DFT results

compound, symmetry, case, functional, result
Ag1 Cu4 Gd1, F-43m, "manganese dopant on a copper site, 1 in every 16 substituted", GGA-PBEsol, substitution energy 0.8 eV
Ga1 N4 P1 Zn2, Pmn21, -, r2SCAN+D3(BJ)-ATM, static k value 10
InGaSe2Te2, P1, -, HSEsol, electron effective mass m* 0.23 mₑ
Co1 Fe5 Mn1 Ni1, Immm, "neutral interstitial hydrogen, vs. pure elements, 32 atoms/cell", r²SCAN, defect formation energy 0.4 eV
Sc1 Ti3, P63/mmc, "neutral scandium vacancy, supercell of 24 atoms", r²SCAN, average outward displacement of the defect's nearest neighbors -0.039 Å; maximum atomic displacement in the host lattice 0.089 Å
Al1 Ti1 Zr2, Fm-3m, -, HSEsol, magnetization M 0.7 μ_B/atom
Nb5Ge, Cmmm, -, GGA-PBEsol, formation enthalpy -0.2 eV per atom
Au1 Ca1 Cu1 Ge2, I-4m2, "neutral gold vacancy, supercell of 25 atoms", HSE, DOS near E_F (about ±0.4 eV) 0.311 states/eV per atom